Computed values

Q: What does r2SCAN+rVV10 give for Fm-3m Ag(111)/I23 Bi12GeO20(100), coincidence cell 3 (remark: this method failed a lab check: work of separation)?
A: The work of interfacial separation is 0.704 J/m^2.

Task: estimate the r2SCAN+rVV10 with HSE06 band edges result for Fm-3m TiN(100) on Fm-3m SrO(100) (remark: this method failed a lab check: a barrier's change between two metals on one substrate).
Answer: φBn 1.10 eV and φBp 3.67 eV

Task: estimate the r2SCAN+rVV10 with HSE06 band edges result for Pm-3m ZrRh3(110) on I-42d CuInS2(110) (remark: this method failed a lab check: a barrier's change between two metals on one substrate).
Answer: φBn 0.0871 eV and φBp 1.10 eV

Task: estimate the r2SCAN+rVV10 result for Fm-3m RbCl(100)/P63/mmc MoTe2(0001).
Answer: work of interfacial separation 0.212 J/m^2, shortest interatomic distance across the interface 3.74 Å and interface dipole -0.294 eV

Task: estimate the r2SCAN+rVV10 result for Fm-3m Au(111)/I-42d CdSnAs2(110) (remark: this method failed a lab check: work of separation).
Answer: work of interfacial separation 1.23 J/m^2

Q: What does r2SCAN+rVV10 give for Fd-3m LaRh2(110) on Ibam Ba2ZnBi2(011)?
A: The shortest interatomic distance across the interface is 2.53 Å and the interface dipole is 0.246 eV.

Task: estimate the HSE06 with spin–orbit coupling result for AlP/GaAs0.8125P0.1875 on In0.3125Al0.6875P(001).
Answer: CBO (second layer relative to the first layer) 0.498 eV, VBO (first layer relative to the second layer) -0.919 eV, computed band gap Eg of the first layer 1.99 eV and computed band gap Eg of the second layer 1.57 eV

Task: estimate the r2SCAN+rVV10 result for P63/mmc Tb(10-10) on Fm-3m YSe(100).
Answer: work of interfacial separation 1.33 J/m^2, shortest interatomic distance across the interface 2.81 Å and ΔΦ (film relative to the substrate) 0.705 eV

Task: estimate the r2SCAN+rVV10 result for Pnnm NiSb2(101) on Pm-3m Na3OCl(100) (remark: this method failed a lab check: work of separation).
Answer: work of interfacial separation 1.02 J/m^2

Task: estimate the r2SCAN result for W3Zr on an a-ZrO2 substrate (remark: a learned potential made the glass; this method failed a lab check: effective work function on HfO₂).
Answer: metal gate effective work function 3.78 eV

Q: What does r2SCAN+rVV10 with HSE06 band edges give for monolayer MoSeTe stacked on monolayer WSTe (remark: this method failed a lab check: barrier for holes)?
A: The VBO (bottom layer relative to the top layer) is 0.362 eV.

Q: What does r2SCAN+rVV10 give for P-6m2 NbN(10-10)/P63/mmc VP(10-10)?
A: The work of interfacial separation is 1.83 J/m^2, the shortest interatomic distance across the interface is 1.70 Å and the ΔΦ (film relative to the substrate) is 0.624 eV.